According to r2SCAN meta-GGA, Sr2MgP2 (Cmc21) has a bulk elastic modulus of 48 GPa. According to r²SCAN+rVV10, a neutral S vacancy (next to 3 Mo) in Mo3VS4Te4 (Imm2) (24-atom cell, from the pure elements) (remark: doubtful: it includes the strain energy of another functional's geometry) has an energy of formation of 3.83 eV. At the r2SCAN meta-GGA level, the molybdenum oxide MoO3 (P4/nmm) shows a second-order elastic constant C44 of 44.49 GPa, a Hill-averaged Poisson ratio of 0.227, a longitudinal sound velocity v_l (polycrystalline) of 7.137 km s⁻¹, a transverse acoustic velocity v_T in polycrystalline form of 4.239 km s⁻¹ and a Θ_D (elastic) of 577.3 K. Measurements on MoO3 (Pnma) find a Debye temperature of 340 K (calorimetric, specific heat). At the SOGGA level, intermetallic YRhZn2Cd2 (Imm2) (remark: doubtful: the cell is unstable against strain in DFT) shows a polycrystalline shear modulus in the Voigt-Reuss-Hill approximation of 46.47 GPa, an isotropic Young's modulus in the Voigt–Reuss–Hill (VRH) scheme of 122.3 GPa, a Hill-averaged Poisson ratio of 0.316, a longitudinal sound velocity v_l (polycrystalline) of 4.442 km s⁻¹, a transverse acoustic velocity v_T in polycrystalline form of 2.302 km s⁻¹ and a Θ_D (elastic) of 296.8 K. At the DFT (PBEsol) level, intermetallic TiCo4Ni4 (I4/mmm) shows a total magnetic moment per atom of 0.74 μ_B/atom. According to rVV10, a neutral boron vacancy in HgB2C8N8 (P-3m1) (38-atom cell) has a total magnetization of the cell of 1 Bohr magnetons and a max. atomic spin moment m_s of 0.509 Bohr magnetons. At the r2SCAN meta-GGA level, the (100) intermetallic CrIr2Rh surface (I-4m2) (5.6 Å film) shows a D(E) averaged from about 0.2 eV below to about 0.2 eV above E_F of 1.050 states/eV per atom, a spin polarization near the Fermi level of 30.32 % and a max. atomic spin moment m_s of 3.477 Bohr magnetons. According to DFT (PBEsol), the (11-20) intermetallic Ru2Co2NiAl5 surface (R-3m) (8.2 Å film) has a mean distance to the closest neighbouring atom of 2.458 Å, a vertical distance between the film's topmost and bottommost nuclei of 6.378 Å and a shortest nearest-neighbor distance of 2.416 Å. According to HSE06 hybrid DFT, the strontium calcium zirconium nitride Sr3CaZr4N8 (C2/m) (remark: doubtful: the cell and its end members may not have kept one structure) has an excess enthalpy over a mechanical mixture of Imma CaZrN2 and Imma SrZrN2 of 35.87 meV/atom. According to OFR2, a neutral gold vacancy in intermetallic BaCaMgAu2 (I-4m2) (25-atom cell, from the pure elements) (remark: doubtful: it includes the strain energy of another functional's geometry) has an energy of formation of 1.64 eV. At the BLYP level, the strontium gallium antimonide Sr3GaSb3 (P21/c) (remark: doubtful: it includes the strain energy of another functional's geometry) shows an enthalpy of formation of -0.93 eV/atom. According to WC, the (10-11) surface plane of strontium ruthenium oxide SrRu2O6 (P63/mcm) (8.3 Å film) (remark: doubtful: it includes the strain energy of another functional's geometry) has a surface energy per unit area of 1.01 J m-2. According to r²SCAN+rVV10, sulfur-site nitrogen (site 3 of 5) in ZrSn3S5Se3 (P3m1) (1 in 15) (remark: doubtful: it includes the strain energy of another functional's geometry) has a ΔE_sub of 1.95 eV. At the r2SCAN meta-GGA level, a neutral oxygen vacancy (site 5 of 8) in Cd3Ga2GeO8 (Cm) (28-atom cell) shows a theoretical largest energy gap near the Fermi level of 1.351 eV and a theoretical energy separation between the highest filled and lowest empty states of 1.351 eV. At the DFT (PBEsol) level, Ta substituting for Hf in Hf2Co3NiSi4 (P-4m2) (1 in 8) shows an a-axis length of 3.677 Å, a lattice parameter c of 9.589 Å, an average distance from the dopant site to its 16 nearest neighbors of 2.921 Å and a ΔV_atom/V_atom of -0.585 %. According to DFT-LDA, the (110) intermetallic VCr surface (Imma) (4.7 Å film) has a theoretical VBM–CBM gap of 0.00 eV.